a-Al$_{2}$O$_{3}$ slab with 7.2 surface OH per nm², reaction [C6H6N]* + Mo(cht)(CO)3 → [C6H6N]Mo(cht)(CO)2* + CO (Mo(cht)(CO)3 = tricarbonyl(cycloheptatriene)molybdenum) at a full inhibitor layer of aniline (bound by aniline + OH* → C6H6N* + H2O; 4.5 per nm²), surface cell area 1.11 nm² by HSE06-D3(BJ)//r2SCAN+rVV10 (remark: not checked against measurements; from a constrained structure, not a true saddle; one patch of a glass that a learned potential made; the slab has a lower form) => TS energy relative to separated reactants 5.34 eV, energy barrier with respect to the adsorbed state 5.97 eV
β-Si3N4(0001) with 6.0 OH and 6.0 NH per nm², reaction O-[C4H12NSi]* + Hf(NMe2)4 → O-Hf(NMe2)3* + [C4H12NSi]NMe2 (Hf(NMe2)4 = tetrakis(dimethylamido)hafnium) at a full inhibitor layer of bis(dimethylamino)dimethylsilane (bound by SiMe2(NMe2)2 + H* → SiC4H12N* + C2H7N; 2.0 per nm²), less one molecule per cell,, 1.50 nm² cell by rev-vdW-DF2//r2SCAN+rVV10 (remark: not checked against measurements; a structure isn't fully relaxed; from a constrained structure, not a true saddle; the slab has a lower form; the true top may be higher) => TS energy relative to separated reactants 0.87 eV, energy barrier with respect to the adsorbed state 1.89 eV